DFT results

We ran r2SCAN on cubic Li2ZnGa (F-43m) and found that its ρ(300 K) for 8 nm × 8 nm wire from r2SCAN is 18.8 uOhm cm.

When Ni3Be2Zn (P4/mmm) is calculated with r2SCAN, the ρ(300 K) for 8 nm × 8 nm wire from r2SCAN is 12.5 uOhm cm.

We ran r2SCAN on cubic CuSe2 and found that its ρ(300 K) for 8 nm × 8 nm wire from r2SCAN is 68.4 uOhm cm.

We ran r2SCAN on Zr2Be3Si (Pmmn) and found that its ρ(300 K) for 8 nm × 8 nm wire from r2SCAN is 40.5 uOhm cm.

When orthorhombic Ti3B4 (Immm) is calculated with r2SCAN, the ρ(300 K) for 8 nm × 8 nm wire from r2SCAN is 15.8 uOhm cm.

When tetragonal Ta5As4 (I4/m) is calculated with r2SCAN, the ρ(300 K) for 8 nm × 8 nm wire from r2SCAN is 47.9 uOhm cm.

When Li2YCu2As2 (R-3m) is calculated with r2SCAN, the ρ(300 K) for 8 nm × 8 nm wire from r2SCAN is 75.7 uOhm cm.

We ran r2SCAN on cubic NiRuBeSi (F-43m) and found that its ρ(300 K) for 8 nm × 8 nm wire from r2SCAN is 34.9 uOhm cm.

When LiBeGe (P4/nmm) is calculated with r2SCAN, the ρ(300 K) for 8 nm × 8 nm wire from r2SCAN is 26.2 uOhm cm.

When TiSiS (P4/nmm) is calculated with r2SCAN, the ρ(300 K) for 8 nm × 8 nm wire from r2SCAN is 57.0 uOhm cm.

When Zr3As2S (R-3m) is calculated with r2SCAN, the ρ(300 K) for 8 nm × 8 nm wire from r2SCAN is 66.0 uOhm cm.

We ran r2SCAN on tetragonal ScCuH (P4/nmm) and found that its ρ(300 K) for 8 nm × 8 nm wire from r2SCAN is 22.6 uOhm cm.

We ran r2SCAN on tetragonal Hf2CuAl5 (P4/mmm) and found that its ρ(300 K) for 8 nm × 8 nm wire from r2SCAN is 27.8 uOhm cm.

When MnP-type NiSi (Pnma) is calculated with r2SCAN, the ρ(300 K) for 8 nm × 8 nm wire from r2SCAN is 17.0 uOhm cm.

We ran r2SCAN on tetragonal LiNiH2 (P4/mmm) and found that its ρ(300 K) for 8 nm × 8 nm wire from r2SCAN is 8.6 uOhm cm.

When tetragonal Mo2AlSi3 (P4mm) is calculated with r2SCAN, the ρ(300 K) for 8 nm × 8 nm wire from r2SCAN is 45.2 uOhm cm.